Ca2Al2O5 (Ima2): calculated and measured properties

Density
- measured: 3.481 g/cm³ (X-ray density)
- calculated, r2SCAN: 3.5 g/cm³
- calculated, HSE06: 3.5 g/cm³
- calculated, r2SCAN+rVV10: 3.53 g/cm³
- calculated, PBE: 3.41 g/cm³